With DFT-HSE06, we obtain for Ga vacancy point defect near the junction of GaN(0001) and Al0.25Ga0.75N lattice-coherent with it in the plane (1.0 Å into the GaN from interface 1, the Ga face, (0001), of GaN against Al0.25Ga0.75N, at a site bonded to 4 N) (remark: one site in one model; this method missed its lab check) a vertical level above valence band of GaN (charge -2 to -3) of 2.91 eV, a relaxation energy after the vertical transition (charge -2 to -3) of 0.69 eV, a vertical level above valence band of GaN (charge -3 to -2) of 1.68 eV, a relaxation energy after the vertical transition (charge -3 to -2) of 0.53 eV and a mass-weighted displacement ΔQ between the charge states (-2/-3) of 1.8 amu^½ Å. With DFT-HSE06, we obtain for a Ga vacancy near the Al2SiO5/GaN(0001) interface (3.5 Å into the GaN from interface 1, the Ga face, (0001), of GaN against Al2SiO5, at a site bonded to 4 N) (remark: one site in one model; a metastable level; the defect moves or rebonds away from this site; includes a wider rearrangement of the stack; not converged with the cell's size; this method missed its lab check; includes rebonding) a vertical level above valence band of GaN (charge +2 to +1) of 3.76 eV, a relaxation energy after the vertical transition (charge +2 to +1) of 1.46 eV, a vertical level above valence band of GaN (charge +1 to +2) of 0.46 eV, a relaxation energy after the vertical transition (charge +1 to +2) of 1.84 eV and a mass-weighted displacement ΔQ between the charge states (+2/+1) of 12.6 amu^½ Å. Calculations on a near-interface O interstitial at Al2O3 on GaN(0001) (5.9 Å into the GaN from interface 1, the Ga face, (0001), of GaN against Al2O3, bonded to 4 Ga at charge +2, bonded to 3 Ga + 1 N at charge 0) with DFT-HSE06 (remark: one site in one model; includes a wider rearrangement of the stack; the defect moves or rebonds away from this site; this method missed its lab check; includes rebonding) yield a vertical level above valence band of GaN (charge +1 to 0) of 2.98 eV, a relaxation energy after the vertical transition (charge +1 to 0) of 1.41 eV, a vertical level above valence band of GaN (charge 0 to +1) of -0.29 eV, a relaxation energy after the vertical transition (charge 0 to +1) of 1.86 eV and a mass-weighted displacement ΔQ between the charge states (+1/0) of 13.0 amu^½ Å. Calculations on the Ga_Si defect near the interface of SiO2 with the polar faces of GaN (3.5 Å into the amorphous SiO2 from interface 1, the Ga face, (0001), of GaN against SiO2, at a site bonded to 4 O) with DFT-HSE06 (remark: one site in one model; this method missed its lab check) yield a vertical level above valence band of GaN (charge 0 to -1) of 2.04 eV, a relaxation energy after the vertical transition (charge 0 to -1) of 1.51 eV and a mass-weighted displacement ΔQ between the charge states (0/-1) of 3.2 amu^½ Å. With DFT-HSE06, we obtain for a Ga vacancy near the HfO2/GaN(0001) interface (3.5 Å into the GaN from interface 1, the Ga face, (0001), of GaN against HfO2, at a site bonded to 4 N) (remark: one site in one model; a metastable level; a broken-symmetry spin state; this method missed its lab check) a vertical level above valence band of GaN (charge 0 to -1) of 1.53 eV, a relaxation energy after the vertical transition (charge 0 to -1) of 0.56 eV, a vertical level above valence band of GaN (charge -1 to 0) of 0.31 eV, a relaxation energy after the vertical transition (charge -1 to 0) of 0.66 eV and a mass-weighted displacement ΔQ between the charge states (0/-1) of 2.2 amu^½ Å. With DFT-HSE06, we obtain for a Ga dangling bond (backed by three N) near the interface of Si3N4 on GaN(1-100) (0.6 Å into the GaN from interface 1) (remark: one site in one model; one charge is only metastable; this method failed its lab check on Si and SiC; includes rebonding) a vertical level above valence band of GaN (charge -1 to 0) of 2.32 eV, a relaxation energy after the vertical transition (charge -1 to 0) of 1.27 eV and a mass-weighted displacement ΔQ between the charge states (0/-1) of 3.6 amu^½ Å.